DFT results

Calculations on a tantalum substitutional on carbon in Si₂CN₄ (Aea2) with HSE06 hybrid DFT yield a distance from the Ta atom to its nearest neighbour, N (charge -3) of 1.82 Å and a displacement of the Ta atom from the lattice site (charge -3) of 1.28 Å.